Simulation summary

rhombohedral S$_{2}$ScSr (R$\bar{3}$m) | DFT (PBEsol) | density of states within about 0.2 eV of the Fermi energy: 0.419 states/eV per atom | mean Fermi velocity ⟨v$_{F}$⟩: 5.274 10⁵ m/s | polycrystalline shear modulus in the Voigt-Reuss-Hill approximation: 50.63 GPa | Young's modulus (Voigt–Reuss–Hill average): 124.9 GPa | single-crystal elastic constant C11: 136.8 GPa | single-crystal elastic constant C12: 36.97 GPa
tetragonal AgCo$_{4}$ (I4/m), using the IrCo$_{4}$ cell parameters | TASK | density of states within about 0.2 eV of the Fermi energy: 0.725 states/eV per atom | near-E$_{F}$ spin polarization: -70.40 % | maximum spin magnetic moment on a single atom: 1.848 μ_B
tetragonal Ge$_{2}$NiPd$_{2}$Si (P$\bar{4}$m2) | r2SCAN meta-GGA | density of states within about 0.2 eV of the Fermi energy: 0.293 states/eV per atom
PdIn (Pm-3m), +2.4% biaxial strain in the (110) plane | r2SCAN meta-GGA | density of states within about 0.2 eV of the Fermi energy: 0.331 states/eV per atom | mean Fermi velocity ⟨v$_{F}$⟩: 10.70 10⁵ m/s | E$_{strain}$: 9.940 meV/atom | direction-averaged in-plane stress σ$_{ip}$ (positive for tension): 3.982 GPa
orthorhombic CuNiPdSn (Pmmm) | DFT-LDA | density of states within about 0.2 eV of the Fermi energy: 0.414 states/eV per atom | mean Fermi velocity ⟨v$_{F}$⟩: 6.062 10⁵ m/s
hexagonal molybdenum trioxide (P6/mmm) | DFT (PBEsol) | density of states within about 0.2 eV of the Fermi energy: 0.169 states/eV per atom | mean Fermi velocity ⟨v$_{F}$⟩: 6.288 10⁵ m/s
Li8Cu (C2/m), on the lattice of Ag8Cu | r2SCAN meta-GGA | density of states within about 0.2 eV of the Fermi energy: 0.392 states/eV per atom
CoPt2Cu2 (P-3m1), on the lattice of CoNi2Cu2 | DFT (PBEsol) | density of states within about 0.2 eV of the Fermi energy: 0.618 states/eV per atom | near-E$_{F}$ spin polarization: -49.71 % | maximum spin magnetic moment on a single atom: 1.608 μ_B